DFT results

| Formula | Symmetry | System | Functional | Result | experiment |
|---|---|---|---|---|---|
| Mg2Ga | P63/mmc | - | TM | DOS near EF (about ±0.2 eV) 0.371 states/eV per atom | - |
| Ta3W2Co | P4/mmm | on the lattice of Ta3W2Mo | HSE06 | DOS near EF (about ±0.2 eV) 0.555 states/eV per atom | - |
| Ba2Fe2Rh2BiAs3 | C2 | - | HSE06 | DOS near EF (about ±0.2 eV) 0.357 states/eV per atom | - |
| TiNiCuAl | F-43m | -1% biaxial strain in the (001) plane | SCAN+rVV10 | DOS near EF (about ±0.2 eV) 0.475 states/eV per atom; average vF 3.417 10⁵ m/s; strain energy 1.512 meV per atom; average in-plane stress (tensile positive) -1.790 GPa | - |
| LuIr | P63/mmc | -2.4% uniaxial strain along [0001] | r²SCAN+D3(BJ)+SOC | DOS near EF (about ±0.2 eV) 0.747 states/eV per atom; average vF 4.339 10⁵ m/s; σ_uniaxial (tensile > 0) -3.398 GPa | - |
| InAl2NSb2 | Cm | - | LDA | DOS near EF (about ±0.2 eV) 0.219 states/eV per atom | - |
| Na2Fe2OTe2 | I4/mmm | - | r2SCAN | DOS near EF (about ±0.2 eV) 0.273 states/eV per atom; spin polarisation in the vicinity of the Fermi level -87.80 %; largest single-site spin moment (m_max) 3.442 Bohr magnetons | - |
| Nb2B | R3m | using the Zr2B cell parameters | r²SCAN+SOC | DOS near EF (about ±0.2 eV) 0.850 states/eV per atom | - |
| LaCu2Au | P4/mmm | - | PBEsol | DOS near EF (about ±0.2 eV) 0.615 states/eV per atom; average vF 4.684 10⁵ m/s; arithmetic mean of the Voigt and Reuss shear moduli 7.12 GPa; modulus of elasticity (Hill average) 20.73 GPa; elastic tensor component C11 103.5 GPa; elastic tensor component C12 89.16 GPa | - |
| Pd | - | (110)-plane biaxial strain: -1.6% | WC | DOS near EF (about ±0.2 eV) 2.196 states/eV per atom; average vF 2.985 10⁵ m/s; unscreened plasma energy averaged over polarisation directions 7.446 eV; product of resistivity and electron mean free path, averaged over directions 4.138 10⁻¹⁶ Ω m² | unstrained Pd (Fm-3m): plasma energy = 6.5 eV (crystalline, Drude fit) |
| Au4BC | P4/mmm | - | PBEsol | DOS near EF (about ±0.2 eV) 0.549 states/eV per atom | - |
| BaCaCu | P4/nmm | using the BaCaZn cell parameters | HSE06 | DOS near EF (about ±0.2 eV) 0.825 states/eV per atom | - |
| ScCo2ZnGe2 | P-3m1 | - | TPSS | DOS near EF (about ±0.2 eV) 0.606 states/eV per atom | - |
| BaAlF6 | Fm-3m | - | TPSS | DOS near EF (about ±0.2 eV) 1.863 states/eV per atom | - |
| TaNbMoRh | P4mm | - | SCAN | DOS near EF (about ±0.2 eV) 0.711 states/eV per atom; average vF 4.080 10⁵ m/s | - |
| TiPtAuLi | I-4m2 | - | WC | DOS near EF (about ±0.2 eV) 0.698 states/eV per atom; average vF 4.825 10⁵ m/s | - |